Within DD-PBE0 on HSE06 geometries, Os on In's site in bixbyite In2O3 (Ia-3) (charge +1, spin 1, on the In site with 6 O at a mean 2.18 Å, about Ci symmetry, nucleus: In with 6 O at 2.11 to 2.22 Å, 3.83 Å from the atom with the most spin, mean of 2 alike) is found to have a quadrupole coupling eQVzz/h of ¹¹⁵In of -140 MHz and a net spin on the atom (in its Voronoi cell) of 0.004 electrons.